hexagonal La2RuCo3 (10-10) (No. 194), 8.9 Å thick layer | PET-OMat-S (machine-learned potential) | surface energy per unit area: 0.74 J/m^2
hexagonal SrMgGa4 (11-20) (No. 187), 4.4 Å thick layer | hybrid DFT (HSE06) (remark: doubtful: it includes the strain energy of another functional's geometry) | surface energy per unit area: 0.72 J/m^2
hexagonal MnCoGe (11-20) (No. 194), 4.0 Å thick layer | PET-OMat-S (machine-learned potential) | surface energy per unit area: 1.49 J/m^2
orthorhombic ordered Zr0.5Ti1.5N (010) (No. 38), 6.9 Å thick layer | DFT (PBEsol) | surface energy per unit area: 2.35 J/m^2
orthorhombic Au5Ag6Ga (001) (No. 71), 6.0 Å thick layer | MACE-MPA-0 (machine-learned potential) | surface energy per unit area: 0.79 J/m^2
rhombohedral Mg2InN (11-20) (No. 166), 8.0 Å thick layer | optB88-vdW (remark: doubtful: it includes the strain energy of another functional's geometry) | surface energy per unit area: 1.24 J/m^2
orthorhombic LaPdIn2 (001) (No. 63), 7.5 Å thick layer | SevenNet-0 (machine-learned potential) | surface energy per unit area: 0.73 J/m^2
MgB (R-3m), (11-20) surface, 6.2 Å film | DFT (PBEsol) | surface energy per unit area: 1.69 J/m^2
monoclinic PtSeTe (010) (No. 11), 3.9 Å thick layer | PET-OMAD-S (machine-learned potential) | surface energy per unit area: 0.65 J/m^2
orthorhombic BaCaSi (010) (No. 62), 5.0 Å thick layer | r2SCAN+D3(BJ)-ATM | surface energy per unit area: 0.59 J/m^2
CaHgO2 (R-3m), (11-20) surface, 7.1 Å film | r2SCAN+SOC (remark: doubtful: it includes the strain energy of another functional's geometry) | surface energy per unit area: 0.66 J/m^2
tetragonal RuGeSi (001) (No. 129), 16.1 Å thick layer | DFT (PBEsol) | surface energy per unit area: 1.21 J/m^2
tetragonal SrAu2Al2 (100) (No. 129), 8.9 Å thick layer | r2SCAN+SOC | surface energy per unit area: 1.00 J/m^2
In3Ga2As4Sb (Cm), (010) surface, 6.4 Å film | hybrid DFT (HSE06) | surface energy per unit area: 0.57 J/m^2
Hg2ZnS3 (Cmc21), (010) surface, 10.5 Å film | WC (remark: doubtful: it includes the strain energy of another functional's geometry) | surface energy per unit area: 0.28 J/m^2
orthorhombic Hf2ZrCoCu2Al3 (110) (No. 38), 5.6 Å thick layer | hybrid DFT (HSE06) (remark: doubtful: it includes the strain energy of another functional's geometry) | surface energy per unit area: 2.29 J/m^2
ZrCuGeAs (P4/nmm), (100) surface, 9.2 Å film | DFT (r2SCAN) | surface energy per unit area: 1.59 J/m^2
hexagonal Co2AgAl (11-20) (No. 187), 8.0 Å thick layer | PET-OMat-S (machine-learned potential) | surface energy per unit area: 1.30 J/m^2
Ni2ZrGe2 (P4/nmm), (100) surface, 5.7 Å film | hybrid DFT (HSE06) (remark: doubtful: it includes the strain energy of another functional's geometry) | surface energy per unit area: 1.67 J/m^2
tetragonal Cs2CuAuCl2Br4 (100) (No. 139), 11.2 Å thick layer | hybrid DFT (HSE06) | surface energy per unit area: 0.09 J/m^2
orthorhombic Rb2ZnGe (010) (No. 63), 7.8 Å thick layer | PET-OMAD-S+D3(BJ) (machine-learned potential) | surface energy per unit area: 0.51 J/m^2
WPd4 (R-3m), (10-11) surface, 9.5 Å film | HSE12s (remark: doubtful: it includes the strain energy of another functional's geometry) | surface energy per unit area: 1.82 J/m^2
tetragonal In2GaPSb2 (100) (No. 119), 6.6 Å thick layer | mBEEF (remark: doubtful: it includes the strain energy of another functional's geometry) | surface energy per unit area: 0.53 J/m^2
Hf3Ge2 (P4/mbm), (101) surface, 9.7 Å film | r2SCAN+SOC (remark: doubtful: it includes the strain energy of another functional's geometry) | surface energy per unit area: 2.28 J/m^2